{"compound": "ilmenite-type zinc metagermanate", "method": "rigid-ion Morse (force field)", "volume per atom [Å³ per atom]": 9.7}
{"compound": "CsPbInBrCl5", "space_group": "P1", "method": "SevenNet-l3i5 (machine-learned potential)", "speed of sound (shear waves, polycrystal) [km/s]": 1.067, "θD from elastic constants [K]": 104.1}
{"compound": "ZrNbAlC", "space_group": "P63mc", "system": "Ge substituting for Al, 1 in 8", "method": "DFT (r2SCAN)", "substitution energy E_sub [eV]": -0.25}
{"compound": "RbVSe2", "space_group": "Fddd", "system": "neutral V vacancy (site 1 of 2), 32-atom cell", "method": "PBEsol+DMFT", "largest paramagnetic-state d-shell local moment at long times [μB]": 1.055, "maximum instantaneous local moment of a d shell [μB]": 1.996}
{"compound": "(11-20) BaScIrO6 surface", "space_group": "P312", "system": "t_film = 8.0 Å", "method": "DFT-PBEsol", "E_surf [J/m²]": 0.70}
{"compound": "(010) Cu2GeO3 surface", "space_group": "Cc", "system": "t_film = 15.9 Å", "method": "hybrid DFT (HSE06)", "remark": "doubtful: the cells may differ in a second way, such as a distortion that only some of them made, so their differences needn't come from the stated change", "calculated direct band gap [eV]": 1.699}
{"compound": "Zr2Fe3Rh", "space_group": "P63/mmc", "method": "DFT-PBEsol", "remark": "doubtful", "near-Fermi-level density of states (DOS, window half-width ≈ 0.4 eV) [states/eV per atom]": 0.997, "maximum spin magnetic moment on a single atom [μB]": 1.559}
{"compound": "Ti2Pd3Te8Se2", "space_group": "P3m1", "system": "Nb substituting for Ti (next to 3 Se and 3 Te), 1 in 6", "method": "optB88-vdW", "remark": "doubtful: it includes the strain energy of another functional's geometry", "substitution energy E_sub [eV]": 1.26}